PBEsol on r2SCAN geometries gives a substitutional Be impurity at the N site in TaN (tantalum mononitride) (P-62m, No. 189) (element-rich limits at μi = μi(pure element) or where a vacancy formation energy reaches zero, other compounds neglected) (remark: not checked against measurements; may not be converged with the cell's size) a solution energy (Ta-rich, Be from bulk Be) of 2.56 eV and a solution energy (N-rich, Be from bulk Be) of 5.24 eV.

RPBE//r2SCAN+rVV10 gives the reaction OH* + HCOOH → O2CH* + H2O (surface group's replacement) on hexagonal La2O3(0001) hydroxylated to 10.0 OH/nm² (lateral cell area of 1.20 nm²) (remark: not checked against measurements) a reaction energy (from the separated reactants to the separated products, at the best site found) of -0.57 eV.

HSE06 gives a substitutional Pd impurity at the Ga site in cubic gallium(III) phosphide (total magnetic moment 2 μB for q = +1 and 3 μB for q = 0) (remark: the spin is unsure; from an extrapolated curve; such barriers missed their lab check, and real ones can be far lower) a classical capture barrier from the configuration-coordinate curves (hole capture at charge 0) of 0.01 eV.

r²SCAN gives a Ga atom (bonded to 4 O; 3.84 Å from the defect) at an O vacancy holding one H (charge +1; as H on metal; the missing O was bonded to 2 In and 1 Ga; nearest metals Ga at 1.7 Å, In at 2.2 Å, In at 2.3 Å, In at 3.6 Å and In at 3.7 Å) in non-crystalline In-Ga oxide of metal composition In:Ga = 1:1 (remark: not checked against measurements; a learned potential made the glass; without the cell's charged background, about 0.2 eV higher per unit of positive charge; with the core hole its sign may differ) an initial-state Ga 1s binding-energy shift (relative to its element's mean in the defect-free film) of 0.12 eV and an initial-state Ga 1s binding-energy shift (relative to the same atom without the defect) of -0.05 eV.

r²SCAN predicts that a Zn atom (bonded to 4 O; 3.16 Å from the defect) at interstitial H (charge -1; as a hydroxyl; nearest metals Zn at 2.5 Å, Zn at 2.6 Å, Zn at 3.0 Å, Ga at 3.0 Å and Zn at 3.2 Å) in non-crystalline Ga-Zn oxide of metal composition Ga:Zn = 1:1 (remark: such values missed their lab check; a learned potential made the glass; metals trap two of the electrons) has a quadrupole coupling C_Q of ⁶⁷Zn of 24.5 MHz and a field-gradient asymmetry η of 0.54.

r²SCAN gives an O atom (bonded to 1 Ga and 2 Zn; 2.86 Å from the defect) at an O vacancy holding two H (charge 0; as two H on metals; the missing O was bonded to 1 Ga and 3 Zn; nearest metals Zn at 1.9 Å, Zn at 2.0 Å, Zn at 2.5 Å, Ga at 3.2 Å and Zn at 3.3 Å) in amorphous In-Ga-Zn oxide (In:Ga:Zn = 2:1:3) (remark: such values missed their lab check; a learned potential made the glass) a quadrupole coupling C_Q of ¹⁷O of 4.88 MHz and a field-gradient asymmetry η of 0.39.

LDA predicts that rock salt Al0.67Sc0.33N with As on 2.08% of the anion sites (cell and ions relaxed to zero stress, single Al32Sc16N47As SQS cell) (remark: the same calculation in r2SCAN+rVV10 missed its lab check) has an energy relative to the wurtzite phase of 63.5 meV per formula unit.

r2SCAN+rVV10 gives the reaction Zr(NMe2)4 → Zr(NMe2)3* + NMe2* (dissociative adsorption) on adsorbate-free anatase TiO2(101) (lateral cell size 1.16 nm²) (remark: crowded by its periodic images; the saddle covers only a later part of the step; charges from the smooth valence density) a Bader charge of the reacting Ti atom at the transition state of 2.30 e, a Bader charge of the reacting O atom at the transition state of -1.24 e, a Bader charge of the reacting Zr atom at the transition state of 2.45 e and a Bader charge of the reacting N atom at the transition state of -1.25 e.

r2SCAN on r2SCAN+rVV10 geometries gives a surface Hf atom (bonded to 7 O; 1.4 Å below the adsorbate-free surface's top heavy atom) beside reacted XeF2 (split into Xe (with no bond to the surface) and 2 × F (on Hf)) on hydroxylated monoclinic HfO2(001), with 7.6 bridging OH per nm² (coverage 0.95 per nm²) (remark: other products may be lower) a Bader charge of Hf (ground state) of 2.62 e and a Bader charge of Hf (with the core hole, counting its charge) of 2.76 e.

LAK with a full core hole on r2SCAN geometries gives an O atom (neighbours Zn at 2.04 Å (which has 4 O), Zn at 2.08 Å (4 O), In at 2.19 Å (4 O), In at 2.20 Å (6 O); 2.49 Å from the defect) at an O vacancy (charge +2; the missing O was bonded to 4 In; nearest metals In at 2.4 Å, In at 2.4 Å, In at 2.5 Å, In at 2.7 Å and Zn at 3.0 Å) in non-crystalline In-Zn oxide of metal composition In:Zn = 1:2 (remark: such values missed their lab check; a learned potential made the glass; the structure isn't a minimum in HSE06) a shift of the onset of the O K-edge absorption (relative to the same atom without the defect) of 0.17 eV and a shift of the centroid of the O K-edge absorption (relative to the same atom without the defect) of -0.50 eV.

HSE06 predicts that a Si–H defect pair (Si_{Zr}–H_{i}) in monoclinic zirconium dioxide (P21/c, No. 14) (charge 0, spin 1/2, about C1 symmetry, nucleus: H with 1 O at 1.00 Å, part of the defect, 1.93 Å from the atom with the most spin) (remark: this charge is never the stable one) has a principal ¹H hyperfine value (smallest in size) of -40.9 MHz, a principal ¹H hyperfine value (middle in size) of -42.2 MHz and a principal ¹H hyperfine value (largest in size) of 66.8 MHz.

BEEF-vdW on rescaled rev-vdW-DF2 geometries predicts that H_Si in the topmost plane of tetragonal MoSi2(112) (Si termination) (H at the vacancy edge, cost of creating the vacancy included) (remark: the same calculation in rev-vdW-DF2 missed its lab check on pure metals) has a substitution energy (H taken from gaseous ½ H2, Si returned to solid Si) of 0.61 eV and a segregation energy (from the like site 4.4 Å deep, negative if this site is favored) of -2.02 eV.

r²SCAN gives an extra Co atom in amorphous Hf2Si2O5N2 (charge +2, mean over cells' lowest sites) (remark: this method missed its lab check; a learned potential made the glass) a distance from Co to its nearest atom of 1.99 Å.

HSE06-D3(BJ)//r2SCAN+rVV10 gives the etch step *YBr + HBr(g) → *YBr-Br + H (on 1 O) (HBr splitting its H-Br bond; once the site has reacted with 1 HBr) on bare (111) surface of cubic bixbyite Y2O3 (1.94 nm² slab model) a calculated gap of the thin slab with its surface states (before the step) of 4.38 eV, a highest occupied level of the slab (before the step, relative to vacuum) of -6.49 eV, a lowest unoccupied level of the slab (before the step, relative to vacuum) of -2.11 eV and a calculated gap of the thin slab with its surface states (with the products adsorbed) of 3.83 eV.

r²SCAN predicts that an O atom (bonded to 1 Ga and 3 Zn; 3.86 Å from the defect) at interstitial H (charge -1; as a hydroxyl; nearest metals Zn at 2.3 Å, Zn at 2.3 Å, Zn at 2.4 Å, Zn at 2.4 Å and Zn at 2.5 Å) in non-crystalline Ga-Zn oxide of metal composition Ga:Zn = 1:5 (remark: such values missed their lab check; a learned potential made the glass; it may ionize in a larger cell; metals trap two of the electrons, and in HSE06 such forms are almost never as stable as charge +1; includes a lasting rearrangement of the glass) has a quadrupole coupling C_Q of ¹⁷O of -2.84 MHz and a field-gradient asymmetry η of 0.34.

HSE06 predicts that a Ge–vacancy defect pair (Ge_{Al}–V_{O}) in alpha-aluminum oxide (total magnetic moment 0 μB for q = +1 and 1 μB for q = 0) (remark: such barriers missed their lab check, and real ones can be far lower) has a classical capture barrier from the configuration-coordinate curves (electron capture at charge +1) of 0.20 eV and a Marcus capture barrier (electron capture at charge +1) of 0.21 eV.

DD-PBE0 on HSE06 geometries gives a substitutional Rh impurity at the Ti site in tetragonal STO (charge 0, spin 1/2, about C1 symmetry, nucleus: O with 1 Rh at 1.94 Å, 1 Ti at 2.01 Å and 2 Sr at 2.64 to 2.66 Å, 1.94 Å from the atom with the most spin) (remark: some of the distortion may be the host's own) an isotropic ¹⁷O hyperfine coupling a of -5.49 MHz, an axial ¹⁷O hyperfine coupling b (A∥ = a + 2b) of -15.4 MHz, a quadrupole coupling eQVzz/h of ¹⁷O of -5.36 MHz and a net spin on the atom (in its Voronoi cell) of 0.093 electrons.

PBEsol ΔSCF on r2SCAN geometries predicts that an added F atom (bonded to 1 Al at 1.91 Å and 1 Ta at 2.21 Å with an angle of 173°; 2.1 Å into the amorphous Al2O3 from the electrode's outer plane) at F on O's site (2.1 Å into the amorphous Al2O3 from the electrode's outer plane) in a stack of amorphous Al2O3 layer between (001)-oriented TaN electrodes with an additional 4.8 oxygen atoms per square nanometre (remark: atoms' shifts narrowly missed their lab check; one small model of the interface; the stack has a lower, rebuilt form; the oxide's binding energies are probably too high) has a core-level F 1s binding energy (from the Fermi level, calibrated to one measured line) of 686.24 eV.

B3LYP-D4/C-PCM with 12 explicit outer waters gives [Ru(H2PO4)(OH)3(H2O)2] (solvent: water) (octahedral, triplet, ligand bound by 1 phosphoryl O, protonated at phosphoryl O ×2; ligand, in any protonation state: phosphate) a mean bond length from Ru to the ligand's phosphoryl O of 2.034 Å, a mean bond length from Ru to hydroxide of 1.937 Å, a mean bond length from Ru to water of 2.122 Å, a number of hydrogen bonds donated to the outer waters of 7 and a number of hydrogen bonds accepted from the outer waters of 6.

r²SCAN gives the Al_Si–H complex near the interface between SiO2 and the polar faces of 4H-SiC (4H-SiC(0001) Si-face/SiO2, interface no. 1, 0.6 Å on the semiconductor side) (remark: one site in one model; its depth differs with its charge; not checked against measurements) a binding energy (positive if bound) relative to a free H atom (charge 0 before and after) of 3.61 eV, a binding energy (positive if bound) relative to a free H atom (Fermi level at the VBM of 4H-SiC) of 3.61 eV, a binding energy (positive if bound) relative to a free H atom (Fermi level at mid-gap of 4H-SiC) of 2.42 eV and a binding energy (positive if bound) relative to a free H atom (Fermi level at the CBM of 4H-SiC) of 1.12 eV.

r²SCAN gives a free-standing (100) nanofilm (thickness 0.84 nm) of PdSi (palladium monosilicide) (Pnma, No. 62) ([010] transport at 300 K, 12 atomic layers, two Si-terminated surfaces with an as-cut outer Si–Pd interlayer distance of 0.97 Å) (remark: not checked against measurements) a ballistic conductance per width (Fermi level shifted by -0.2 eV) of 5.91 G₀/nm, a ballistic conductance per width (Fermi level shifted by -0.1 eV) of 5.35 G₀/nm, a ballistic conductance per width (Fermi level shifted by +0.1 eV) of 5.25 G₀/nm and a ballistic conductance per width (Fermi level shifted by +0.2 eV) of 5.18 G₀/nm.

ωB97M-V//ωB97X-D3(BJ) predicts that the gas-phase reaction Hf(CH3)2Cp2 + cyclo[OSiH2OSiH2OSiH2OSiH2] → Hf(OSiH2OSiH2OSiH2OSiH2(cyclo[CHCHCHCHCH]))(CH3)2Cp (second reactant: a molecular model of a siloxane ring of four Si; surface modeled: silica) (remark: not checked against measurements; another of the model's groups binds in the highest saddle, which may lie too low) has an activation enthalpy at 298 K (from separated reactants, singlet path) of 154.3 kJ/mol.

harmonic transition-state theory on rev-vdW-DF2 predicts that the reaction Al(CH3)2Cl* → Al(CH3)2* + Cl* on Al-terminated γ-TiAl(110) precovered with 8.8 CH3 per nm² (lateral cell area: 1.37 nm²) (remark: this method missed its lab check on clean surfaces' barriers; the layer has a lower arrangement that the search missed; the barrier may be too high, as the path starts above the reactants' lowest state; the saddle has no imaginary mode on a rigid slab; the surface itself rearranges; counts from the reactant's rearranged layer; the top may be too high, as its layer is in a higher form than the reactant's; the search may have missed a lower arrangement of the layer; may include a further rebuilding of the surface; the layer is metastable; may be too fast, as any rise to the separated fragments isn't counted) has a log10 of the reaction probability per collision from the gas (300 °C, if the layer doesn't block it) of -14.7.

r2SCAN with half a core hole predicts that an O atom (neighbours Ga at 1.89 Å (which has 4 O), Zn at 1.96 Å (4 O), In at 2.24 Å (5 O), Zn at 2.27 Å (5 O)) in a-InGaZnO (In:Ga:Zn = 5:1:6) (melt-quench model no. 6, without defects, 1 eV smearing, energy calibration from the experimental ZnO peak position) (remark: not checked against measurements; a learned potential made the glass) has a peak cross-section of the O K-edge absorption (1st of 3 peaks) of 1.13 Mb, a peak cross-section of the O K-edge absorption (2nd of 3 peaks) of 0.94 Mb and a peak cross-section of the O K-edge absorption (3rd of 3 peaks) of 0.41 Mb.

HSE06 + a hydrogenic model with r2SCAN's band mass predicts that an interstitial K atom in rhombohedral antimony(III) telluride (remark: an unsure finite-size correction; a lower state may be missing; spin-orbit coupling matters here, and is left out; this method missed its lab check) has a transition level above valence band (+1/0) of 0.47 eV and a transition level below conduction band (+1/0) of 0.00 eV.

HSE06 gives monoclinic (P21/c) HfO2 with Mg on 3.12% of the cation sites and Nb on 6.25% of the cation sites (stress-free, one quasi-random Hf29Nb2MgO64 cell) (remark: not checked against measurements) a mean optical permittivity of 4.33.

HSE06 on r2SCAN geometries gives the F-43m AlAs host with carbon incorporated at 3.12% of the aluminum lattice positions (6.8×10²⁰ cm⁻³) (neutral dopants in a periodic supercell, undoped r2SCAN lattice parameters, without SOC) (remark: not checked against measurements) a calculated band gap of the undoped host of 2.086 eV.

r2SCAN+rVV10 on r2SCAN geometries predicts that one impact of a neutral 25 eV Ar atom on initially bare Si(100), with buckled dimers (p(2×2)), after adding 8.5 F per nm² (incident along the normal, on a line that passes 0.78 Å from F 1.4 Å above the top and 0.24 Å from Si 0.1 Å below the top, slab at 0 K, at the moment of the greatest force on the projectile) (remark: not checked against measurements; one trajectory, not a mean) has a potential energy (relative to the slab at rest and the projectile far away) of 7.27 eV.

r2SCAN+rVV10 predicts that titanium-doped HfO2, antipolar orthorhombic phase (Pbca), dopant concentration 12.5% of cation sites (+2% biaxial strain relative to the polar phase's (111) plane, lowest-energy orientation for this phase, one Hf28Ti4O64 SQS cell) (remark: not checked against measurements) has a calculated band gap (counting any defect levels) of 3.21 eV.

RPBE gives an Y monomer on Zn(0001) (remark: the same calculation in r2SCAN+rVV10 missed its lab check on metal adatoms) an adsorption energy from the free atom (negative if bound) of -2.752 eV.

HSE06 on r2SCAN+rVV10 geometries predicts that anatase TiO2 with zinc replacing 1 of the titanium atoms and 1 zinc interstitial in every 16 formula units (most favorable arrangement found, no external stress) (remark: the same calculation in r2SCAN+rVV10 missed its lab check; the rutile cell can't hold a distortion that may lower it; these methods wrongly put other TiO2 phases below rutile) has an energy relative to the rutile phase of -72.9 meV per formula unit.

optB88-vdW on rev-vdW-DF2 geometries gives an ordered monolayer of the carboxylic acid C7HF5O2 (R-COOH → RCOO* + ½ H2, R = pentafluorophenyl) on pristine (111) facet of Rh (molecular coverage 4.02 nm⁻², 2 per periodic cell) (remark: not checked against measurements; noisy by about 0.05 eV) a work function of the uncoated surface of 5.45 eV.